compound, symmetry, system, functional, volume per atom [Å³ per atom]
Ga5P2As3, Imm2, uniaxial strain ∥ [010]: +2%, PBEsol, 21.8